DFT results

- S7TaTeW3 [P3m1, No. 156]: OFR2 calculated band gap 0.00 eV
- AuMnS2 [P2/c]: LDA calculated band gap 0.00 eV
- BiCu2LaO4 [P-3m1, No. 164]: DSH calculated band gap 2.97 eV
- La4In5Se13 [Pbam], on the lattice of La4In5S13: v2-sregTM calculated band gap 0.00 eV